Within rev-vdW-DF2, surface-bound (CH₃)₃CN on the (321) facet of molybdenum (surface cell area 1.11 nm²) (remark: not checked against measurements; a forced packing, past saturation) is found to have an adlayer formation energy per adsorbate at 5.4 nm⁻², from CH₄(g), NH₃(g) and H₂(g) of 2.23 eV.

Within rev-vdW-DF2, an adlayer of MoCp on Si-terminated hexagonal MoSi2(10-11) (surface cell area 1.07 nm²) (remark: not checked against measurements; the surface itself rearranges) is found to have an average formation energy per adsorbate at a coverage of 4.7 nm⁻², relative to bulk Mo and gas-phase CH₄ and H₂ of 5.20 eV.